First-principles data

With r2SCAN+U, we obtain for V$_{2}$Si$_{4}$O$_{13}$ (C2) a B$_{0}$ of 31 GPa. Calculations on LiGdCu$_{8}$Sb$_{6}$F$_{48}$ (Fm$\bar{3}$m) with r2SCAN yield a B$_{0}$ of 44 GPa. Calculations on Pb$_{3}$Zr$_{2}$TiO$_{12}$ (P2/c) with r2SCAN+rVV10 yield a B$_{0}$ of 138 GPa. With r2SCAN, we obtain for LaHf$_{2}$N$_{3}$ (P6$_{3}$mc) a B$_{0}$ of 213 GPa. Calculations on La$_{3}$Bi$_{5}$O$_{12}$ (C2/m) with r2SCAN yield a B$_{0}$ of 64 GPa. Calculations on ferrous orthotitanate (C2/m) with r2SCAN+U yield a B$_{0}$ of 175 GPa. In experiments on Fe2TiO4 (spinel, Fd-3m), the bulk modulus is 121 GPa. Calculations on rosiaite (lead metaantimonate) with r2SCAN yield a B$_{0}$ of 106 GPa. With r2SCAN+rVV10, we obtain for KYGeS₃ (Pnma, no. 62) a B$_{0}$ of 28 GPa.